First-principles data

amorphous Si$_{3}$N$_{4}$, surface groups: 4.3 NH$_{2}$/nm² + 4.3 NH/nm², (cyclopentadienyl)tris(dimethylamido)hafnium adsorbed on a full inhibitor layer of acetylacetone (enol) (bound by Hacac + NH2* → C5H7O2* + NH3; 3.4 per nm²), less one molecule per cell,, 1.16 nm² periodic slab model | r2SCAN+rVV10 (remark: one patch of a glass that a learned potential made; the slab has a lower form) | shortest distance from the molecule's N to an inhibitor's H: 2.50 Å | height of the precursor's Hf above the undisturbed layer's top heavy atom: 2.0 Å | net Bader charge of the adsorbed molecule: 0.02 e
pristine Mo(110), tetrakis(dimethylamido)hafnium adsorbed on a full inhibitor layer of aniline (bound by aniline → C6H6N* + ½ H2; 2.6 per nm²), less one molecule per cell,, 1.54 nm² periodic slab model | r2SCAN+rVV10 | shortest distance from the molecule's N to an inhibitor's H: 2.14 Å | height of the precursor's Hf above the undisturbed layer's top heavy atom: 2.4 Å | net Bader charge of the adsorbed molecule: -0.05 e
non-crystalline HfO$_{2}$ with 6.7 surface OH groups per square nanometer, (cyclopentadienyl)tris(dimethylamido)hafnium adsorbed on a full inhibitor layer of methanesulfonic acid (bound by MeSO3H + OH* → CH3SO3* + H2O; 4.2 per nm²), less one molecule per cell,, 1.19 nm² periodic slab model | r2SCAN+rVV10 (remark: one patch of a glass that a learned potential made; the reference layer relaxed to a lower form) | shortest distance from the molecule's N to an inhibitor's H: 2.31 Å | height of the precursor's Hf above the undisturbed layer's top heavy atom: 1.6 Å | net Bader charge of the adsorbed molecule: 0.03 e
bare TiN(100), tetrakis(dimethylamido)hafnium adsorbed on a full inhibitor layer of pyridine (bound by pyridine → C5H4N* + ½ H2; 4.5 per nm²), 1.78 nm² cell | r2SCAN+rVV10 | shortest distance from the molecule's N to an inhibitor's H: 2.37 Å | height of the precursor's Hf above the undisturbed layer's top heavy atom: 3.7 Å | net Bader charge of the adsorbed molecule: 0.01 e
bare Cu(111), tetrakis(ethylmethylamido)hafnium adsorbed on a full inhibitor layer of ethanol (bound by EtOH → C2H5O* + ½ H2; 4.7 per nm²), 1.48 nm² cell | r2SCAN+rVV10 | shortest distance from the molecule's N to an inhibitor's H: 2.55 Å | height of the precursor's Hf above the undisturbed layer's top heavy atom: 4.1 Å | net Bader charge of the adsorbed molecule: 0.01 e
bare W(110), tetrakis(dimethylamido)hafnium adsorbed on a full inhibitor layer of pyrrole (bound by pyrrole → C4H4N* + ½ H2; 4.7 per nm²), less one molecule per cell,, 1.48 nm² cell | r2SCAN+rVV10 | shortest distance from the molecule's N to an inhibitor's H: 2.40 Å | height of the precursor's Hf above the undisturbed layer's top heavy atom: 1.1 Å | net Bader charge of the adsorbed molecule: -0.01 e
pristine Ru(0001), tetrakis(dimethylamido)hafnium adsorbed on a full inhibitor layer of aniline (bound by aniline → C6H6N* + ½ H2; 1.9 per nm²), 1.57 nm² periodic slab model | r2SCAN+rVV10 | shortest distance from the molecule's N to an inhibitor's H: 2.24 Å | shortest distance from the molecule's Hf to an inhibitor's N: 2.61 Å | height of the precursor's Hf above the undisturbed layer's top heavy atom: 2.5 Å | net Bader charge of the adsorbed molecule: 0.03 e